Crystal & Symmetry & Case & Theory & Remark & Result \\
\hline
ordered CuIn$_{0.5}$Ga$_{0.5}$S$_2$ & I-4 & - & DFT (r2SCAN) & - & calculated E$_{gap}$ 0.8 eV \\
InGa$_2$P$_3$ & I-4m2 & at 4 GPa & GFN1-xTB (tight binding) & without LO-TO splitting & ω$_{max}$(Γ) 376 1/cm \\
NiPt$_5$Cu$_4$Ga$_2$ & C2/m & - & hybrid DFT (HSE06) & - & average volume per atom 13 Å³/atom \\
ordered ScTe$_{0.5}$Se$_{0.5}$ & P-6m2 & +3% uniaxial strain along [0001] & HSEsol & - & DOS within ~0.2 eV of E$_F$ 0.553 states/eV per atom; average band velocity magnitude at E$_F$ 3.558 10⁵ m/s \\
Ti2MoC & C2/m & - & MACE-MPA-0 (machine-learned potential) & without LO-TO splitting & ω$_{max}$(Γ) 583 1/cm \\
Sr$_2$SeI$_2$ & P-3m1 & - & rVV10 & - & hole eff. mass (directional harmonic avg.) 0.585 m0; G$_{VRH}$ 10.58 GPa; VRH Young's modulus 27.21 GPa; elastic stiffness coefficient c$_{11}$ 40.88 GPa; elastic stiffness coefficient c$_{12}$ 13.88 GPa \\
Sr2TlTaO6 & Fm-3m & - & LAK & doubtful & hole eff. mass (directional harmonic avg.) 0.634 m0 \\
CuInPbTe$_3$Se & P1 & - & PET-OMAD-S (machine-learned potential) & without LO-TO splitting & ω$_{max}$(Γ) 199 1/cm \\
LaEuPd$_6$Au$_4$ & Immm & - & DFT (PBEsol) & - & mass density 12.61 g/cm³; average nearest-neighbor distance 2.781 angstrom; a-axis length 5.423 angstrom; lattice constant b 8.882 angstrom; unit cell dimension c 9.388 angstrom; average of the 18 shortest interatomic distances from the Eu site 3.377 angstrom \\
Lu$_3$ZrO & Pm-3m & - & OFR2 & - & average volume per atom 20 Å³/atom \\
FrNa$_2$AsSe$_4$ & I-42m & - & DFT (PBEsol) & doubtful & average ε$_∞$ 4.775; n$_{avg}$ (long-wavelength limit, mean over directions) 2.185 \\
ordered Cd$_{0.6}$Mg$_{0.4}$Se$_{0.4}$Te$_{0.6}$ & R3m & - & DFT (r2SCAN) & - & calculated minimum direct band gap 1.002 eV \\